DFT results

## Zr4CuSe4S4(0 0 1) in F-43m, No. 216, d_slab = 5.2 Å
DFT-LDA results
DOS near EF (about ±0.2 eV): 0.498 states/eV per atom

## alpha-PbO2-type SnO2, Sn-site Mn (Mn_Sn), Mn doping level: 25%
MVS results
total magnetic moment per cell: 3 μB
max. atomic spin moment ms: 2.995 μB

## TiMo2 in P-3m1, (10-10) surface, 7.6 Å film
r²SCAN results
work function Φ: 3.96 eV

## anti-CdCl2-type Cs2O(11-20), d_slab = 10.3 Å
GGA-PBEsol results
electron affinity: 1.44 eV
measured: Cs2O (R-3m): electron affinity 0.6 eV